HSE06 ΔSCF gives an added W atom (bonded to 6 O at 1.78 to 2.21 Å; 3.0 Å into the amorphous In3GaZn2O8 from the interface) at W on In's site with added H (charge +4; 4.5 Å into the amorphous In3GaZn2O8 from the interface) in a stack of bilayer of a-HfO₂ on top of a-In₃GaZn₂O₈ (remark: atoms' shifts narrowly missed their lab check; one small model of the interface; includes a wider rearrangement of the stack) a W 4f7/2 peak position (binding energy, amorphous In₃GaZn₂O₈ VBM at zero, calibrated to one experimental peak) of 34.10 eV.
HSE06 gives a Rh_Si center in β-Si₃N₄ [P6₃/m, #176] (charge 0, spin 1/2, about Cs symmetry, nucleus: N with 2 Si at 1.73 Å and 1 Rh at 2.00 Å, 2.0 Å from the atom with the most spin) a nitrogen-14 hyperfine interaction tensor eigenvalue closest to zero of -2.09 MHz, a principal component of A(¹⁴N) with the second-largest magnitude of -3.22 MHz, a ¹⁴N HFC tensor principal value of greatest magnitude of 7.89 MHz and a core-polarization contribution to the ¹⁴N isotropic hyperfine coupling constant of -2.80 MHz.
r2SCAN ΔSCF on r2SCAN+rVV10 geometries predicts that a C atom (in C7H9Mn; bonded to 3 C and Mn) of the adsorbed product of the step Si-H* + Mn(EtCp)2 → Si-Mn(EtCp)* + EtCpH on silicon (100) surface in the 2×1 reconstruction with one hydrogen atom bonded to each dimer atom (surface coverage 0.85 nm⁻²) (remark: not checked against measurements; the free molecule's spin state is unsure; the product may have lower forms) has a ΔEB(C 1s) relative to C bound to 4 H in CH₄(g) of -1.26 eV, a C 1s CLS in the initial-state approximation, relative to C bonded to 4 H in an isolated CH₄ molecule of 1.70 eV and an electronic relaxation part of the carbon 1s XPS shift, referenced to C attached to 4 H in CH₄ vapour of -2.96 eV.
r²SCAN gives wz-ZnO:Na,Al with 25% Na and 25% Al as percentages of all cation sites (single-domain, fully relaxed Zn₂₄Na₁₂Al₁₂O₄₈ supercell, one special quasi-random structure) (remark: the same calculation in r2SCAN+rVV10 missed its lab check) a piezoelectric tensor component d33 of 14.9 pm/V, a piezoelectric tensor component d31 of -6.6 pm/V, a piezoelectric tensor component d15 of -9.7 pm/V and a thin-film piezoelectric coefficient d33,f along c, substrate-clamped of 8.16 pm/V.